{"formula": "amorphous indium-gallium oxide (1:5 In:Ga)", "case": "O atom (bonded to 3 Ga; to 1 In and 3 Ga without the defect; 3.65 Å from the defect) at an O vacancy (charge +2; the missing O was bonded to 3 Ga; nearest metals Ga at 1.4 Å, Ga at 2.2 Å, Ga at 2.4 Å, Ga at 3.4 Å and Ga at 3.5 Å)", "xc": "LAK on r2SCAN geometries", "remark": "such values missed their lab check; a learned potential made the glass; the structure isn't a minimum in HSE06; includes a lasting rearrangement of the glass", "NQCC C_Q for ¹⁷O [MHz]": 4.75}
{"formula": "monoclinic ZrO2", "case": "substitutional germanium impurity at the zirconium site adjacent to a substitutional niobium impurity at the zirconium site, charge 0, spin 1/2, about C1 symmetry, nucleus: Ge with 3 O at 1.84 to 1.86 Å, part of the defect and with the most spin", "xc": "DD-PBE0 on HSE06 geometries", "remark": "this charge is never the stable one; the isotropic part lacks core polarization", "a_iso(⁷³Ge) [MHz]": -1038, "b(⁷³Ge) (hyperfine tensor with A∥ = a + 2b) [MHz]": -15.3}
{"formula": "Ta", "sg": "Im-3m", "case": "Zn migration by the interstitial mechanism", "xc": "PBEsol on r2SCAN geometries", "remark": "not checked against measurements", "highest saddle-point energy along the Zn diffusion path relative to bulk Zn [eV]": 4.35}
{"formula": "(Mg, Sn)-codoped AlN in the rocksalt structure (25% and 25% of cation sites, respectively)", "case": "no applied stress, one SQS realization with cell contents Al24Mg12Sn12N48", "xc": "DFT (LDA)", "remark": "not checked against measurements", "cell parameter a [Å]": 4.238}
{"formula": "IrO2", "sg": "P42/mnm", "case": "cleavage on the (101) plane, rutile-type structure, cut between atomic planes 0.99 Å apart, with O outermost on both sides", "xc": "r2SCAN+rVV10 on r2SCAN geometries", "remark": "not checked against measurements", "Griffith work of fracture after relaxation in a 1×1 in-plane cell (both fracture surfaces together) [J/m2]": 4.55, "rigid W_sep (both faces together, unrelaxed) [J/m2]": 5.21, "critical stress σ_c for rigid cleavage, estimated at the r²SCAN peak-stress opening [GPa]": 48.7}
{"formula": "layered hexagonal Al0.67Sc0.33N with its layers held flat and As on 2.08% of the anion sites", "case": "no applied stress, one SQS realization with cell contents Al32Sc16N47As", "xc": "r2SCAN+rVV10", "ECN of Al": 4.3, "mean bond length around Al [Å]": 1.969, "ECN of Sc": 4.7, "mean bond length around Sc [Å]": 2.117, "ECN of N": 4.4, "mean bond length around N [Å]": 2.009}
{"formula": "H_i defect in amorphous In-Ga-Sn-Zn oxide (In:Ga:Sn:Zn = 2:1:1:2)", "xc": "DD-PBE0 + transition-state theory with r2SCAN prefactors", "remark": "a learned potential made the glass; the activation energy is too high, to judge by measurements on In-Ga-Zn oxides", "sample-to-sample standard deviation of the diffusion activation energy, charge +1, 100–400 °C [eV]": 0.22}
{"formula": "TiSi2", "sg": "No. 63", "case": "vanadium diffusion by exchange with a vacancy, Ti-site substitution plus Ti vacancy, a < c < b cell convention, element-rich limits at the elemental phases or spontaneous vacancy onset, ignoring other compounds", "xc": "PBEsol on r2SCAN geometries", "remark": "the same calculation in r2SCAN missed its lab check; an upper bound; diffusion in real samples may be far faster", "E_a for diffusion, equilibrium c_v, Ti-rich [eV]": 7.61, "E_a for diffusion, equilibrium c_v, Si-rich [eV]": 5.59}